DFT results

According to GGA-PBEsol, scandium-doped GaN, rocksalt phase, doping level 41.7% of cation sites (no applied stress, one SQS realization with cell contents Ga28Sc20N48) (remark: the same calculation in HSE06 missed its lab check) has a theoretical E_gap (counting any defect levels) of 1.53 eV.

According to GGA-PBEsol, layered hexagonal AlN alloyed with Sc (25% of the cation sublattice), flat layers imposed (epitaxial constraint: wurtzite-phase (0001), biaxial strain +2%, single quasirandom configuration, Al36Sc12N48) (remark: the same calculation in HSE06 missed its lab check) has a theoretical E_gap (counting any defect levels) of 1.63 eV.

According to HSE06 on r2SCAN+rVV10 geometries, wurtzite AlN co-doped with Zn (25% of cation sites) and W (8.33% of cation sites) (zero stress, single Al32Zn12W4N48 SQS, lowest-energy unconstrained switching path found, 48 f.u. reversed) has a theoretical E_gap (at the transition state) of 1.16 eV.

At the r²SCAN level, wurtzite Al0.75Sc0.25N with 8.33% Ga on the cation sublattice ((0001) growth plane, -2% biaxial strain, disorder represented by a single quasi-random Al32Sc12Ga4N48 supercell) (remark: the same calculation in HSE06 missed its lab check) shows a theoretical E_gap (counting any defect levels) of 4.09 eV.